DFT-HSE06 predicts that the (010) face of ZnCd2S2Te (#44) (film thickness 4.2 Å) has a valence band maximum below the vacuum level of 5.4 eV.
HSE12 gives the (100) face of ScLuO3 (#62) (film thickness 11.3 Å) a valence band maximum below the vacuum level of 7.1 eV.
DFT-PBEsol gives the (001) face of GaHg2CsTe4 (#23) (film thickness 14.1 Å) a valence band maximum below the vacuum level of 5.3 eV.
HISS gives the (010) face of ordered Cd0.75Hg0.25Se (#31) (film thickness 14.9 Å) a valence band maximum below the vacuum level of 6.4 eV.
r2SCAN+D3(BJ) gives a Ti substitutional on Sb (Ti_Sb) in a sheet of SbBO3 (substituted fraction x = 1/6) (remark: doubtful) a valence band maximum below the vacuum level of 4.1 eV.
TASK gives the (010) face of laurionite-type SrHOI (film thickness 10.5 Å) a valence band maximum below the vacuum level of 5.4 eV.
DFT-r2SCAN predicts that an isolated sheet of LiO2Cl (#138) (1L) has a valence band maximum below the vacuum level of 5.4 eV.
HSE03 gives the (001) surface of SnGe2Si2 (C2/m) (11.0 Å film, hydrogen-capped) a valence band maximum below the vacuum level of 4.7 eV.
WC gives a Ge substitutional on Ga (Ge_Ga) in a sheet of AlGaSe3 (substituted fraction x = 1/6) (remark: doubtful) a valence band maximum below the vacuum level of 5.0 eV.
vdW-DF3-opt2 gives the (100) face of Ag2GeSSe2 (#36) (film thickness 18.2 Å) a valence band maximum below the vacuum level of 5.5 eV.
r2SCAN+D3(BJ) gives the (010) surface of Bi3AsS3 (P21/m) (6.2 Å film) a valence band maximum below the vacuum level of 4.7 eV.
DFT-HSE06 predicts that the (101) face of scheelite VLuO4 (film thickness 9.0 Å) has a valence band maximum below the vacuum level of 7.1 eV.
GAM predicts that an isolated sheet of PtOF2 (#29) (layer count 2) has a valence band maximum below the vacuum level of 9.0 eV.
DFT-HSE06 predicts that the (11-20) face of AgYSe2 (#164) (film thickness 12.1 Å) has a valence band maximum below the vacuum level of 5.9 eV.
DFT-r2SCAN predicts that the (010) face of MgBaO2 (#62) (film thickness 8.7 Å) has a valence band maximum below the vacuum level of 3.8 eV.
DFT-HSE06 gives the (100) face of PtSiS (#29) (film thickness 5.8 Å) a valence band maximum below the vacuum level of 6.3 eV.